crystal; symmetry; case; functional; Λ_median of heat-carrying phonons [nm]; median vg (heat carriers) [km s⁻¹]; median phonon scattering time for heat-carrying modes [ps]
Rb2SeCl6; Fm-3m; 300 K; r2SCAN+rVV10; 4.1; 1.8; 2.4
Ba3Fe2WO9; P-3m1; 600 K; r2SCAN+U; 9.3; 2.8; 3.0